First-principles data

When SiO2 (#15) is calculated with PBEsol, the lowest optical phonon at the zone centre (negative if imaginary) is 62.74 cm⁻¹, the mean electronic relative permittivity is 2.231 and the long-wavelength refractive index (mean over directions) is 1.494. When SiO2 (amorphous, fused silica glass) is measured, the refractive index is 1.458 (at 589 nm). When SiO2 (α-quartz, P3121) is measured, the electronic permittivity is 2.4.
When HfZrSe4 (#119) (+3% strain along [001], no Poisson relaxation) is calculated with HSEsol (remark: doubtful: the step to a band edge, which was taken from another method's bands, may not hold here), the calculated smallest direct gap is 0.818 eV.
We ran LDA on Sn3MgO4 (P4mm) and found that its calculated smallest direct gap is 1.782 eV.
We ran PBEsol on Sn2SiGeS8 (#47) and found that its formation energy is -0.2 eV/atom.